crystal  system  theory  remark  result
Ru (0001), bare  reaction [C9H15N2]* + Ru(EtCp)2 → EtCp* + [C9H15N2]Ru(EtCp)* (Ru(EtCp)2 = bis(ethylcyclopentadienyl)ruthenium) at a full inhibitor layer of 1,3-diisopropylimidazol-2-ylidene (bound by IiPr → C9H15N2* + ½ H2; 1.9 per nm²), surface cell area 1.57 nm², p = 10 Pa  transition-state theory on optB88-vdW//r2SCAN+rVV10  not checked against measurements; from a constrained structure, not a true saddle; with estimated vibrations  log10 of the rate constant of the reaction from the adsorbed state in s⁻¹ (250 °C) -45.9
a-Al2O3 with an OH site density of 7.2 sites/nm²  reaction O-[C5H10F3Si]* + MoO2Cl2 → O-MoOCl2(O[C5H10F3Si])* at a full inhibitor layer of (dimethylamino)dimethyl(3,3,3-trifluoropropyl)silane (bound by SiMe2(C2H4CF3)(NMe2) + H* → SiC5H10F3* + C2H7N; 1.8 per nm²), surface cell area 1.11 nm², p = 10 Pa  transition-state theory on HSE06-D3(BJ)//r2SCAN+rVV10  not checked against measurements; one patch of a glass that a learned potential made; the product can fall back, so it assumes a further step that takes 1 s; the slab has a lower form; with estimated vibrations  log10 of the net rate per site in s⁻¹, ignoring competing reactions (250 °C) -9.3; log10 of the net rate per site in s⁻¹, ignoring competing reactions (400 °C) -9.6; log10 of the net rate per site in s⁻¹, ignoring competing reactions (550 °C) -10.6
hydroxylated h-La2O3(0001) with 10.0 OH nm⁻²  HfCl4 adsorbed on a full inhibitor layer of aniline (bound by aniline + OH* → C6H6N* + H2O; 3.3 per nm²), less one molecule per cell,, slab cell with a surface area of 1.20 nm²  r2SCAN+rVV10  not checked against measurements; the slab has a lower form; the surface has many forms, and lower ones may exist  molecular adsorption energy (negative if bound) -1.74 eV
amorphous HfO2 with 6.7 OH per nm²  reaction [C2H5O]* + Hf(NEtMe)4 → NEtMe* + [C2H5O]Hf(NEtMe)3 (Hf(NEtMe)4 = tetrakis(ethylmethylamido)hafnium) at a full inhibitor layer of ethanol (bound by EtOH + OH* → C2H5O* + H2O; 5.9 per nm²), 1.19 nm² cell, gas at 10 Pa  transition-state theory on r2SCAN+rVV10  not checked against measurements; crowded by its periodic images; from a constrained structure, not a true saddle; one patch of a glass that a learned potential made; with estimated vibrations  Arrhenius activation energy of the reaction from the adsorbed state (250 °C) 2.87 eV; log10 of the prefactor of the reaction from the adsorbed state in s⁻¹ (250 °C) 9.4; log10 of the rate constant of the reaction from the adsorbed state in s⁻¹ (250 °C) -18.2